CoMnFeS4 (Imma, #74)
functional: WC
remark: not the ground state; doubtful: it includes the strain energy of another functional's geometry
formation energy from the elements: -0.5 eV atom⁻¹

SnO2 (C2221)
functional: r²SCAN
remark: doubtful: it includes the strain energy of another functional's geometry
formation energy from the elements: -1.4 eV atom⁻¹
expt.: SnO2 (rutile, P42/mnm): formation enthalpy = -138.8 kcal/mol

SnAlS2F (P4/mmm, #123)
functional: revPBE
formation energy from the elements: -1.2 eV atom⁻¹

Ru4GeSi3 (R3)
functional: PW91
remark: doubtful: it includes the strain energy of another functional's geometry
formation energy from the elements: -0.5 eV atom⁻¹

CrRu3Si4 (R3)
functional: GGA-PBEsol
formation energy from the elements: -0.6 eV atom⁻¹

ordered Ta0.25Nb0.75C (C2/m, #12)
functional: r²SCAN
formation energy from the elements: -0.7 eV atom⁻¹

Ti4IrPd3 (P4/mmm, #123)
functional: GGA-PBE
remark: doubtful: it includes the strain energy of another functional's geometry
formation energy from the elements: -0.6 eV atom⁻¹

GaAl4P5 (Imm2)
functional: MACE-MPA-0+D3(BJ) (machine-learned potential)
formation energy from the elements: -0.5 eV atom⁻¹